r2SCAN+rVV10 gives Hf$_{4}$CsN$_{5}$ in P6$_{3}$/mmc a theoretical electronic band gap of 0.00 eV. DFT-r2SCAN predicts that Nb6AlBi in P4/nmm has a modulus of rigidity of 28 GPa and an elastic modulus (E) of 76 GPa. DFT-r2SCAN predicts that the Ni$_{3}$Zr$_{2}$Si$_{4}$ (110) surface in Cmce (NSP calculation) has a γ$_{surf}$ of 2.02 J m⁻². r2SCAN+rVV10 gives Be$_{2}$ZnHgTe$_{4}$ in P222$_{1}$ a modulus of rigidity of 28 GPa and an elastic modulus (E) of 72 GPa.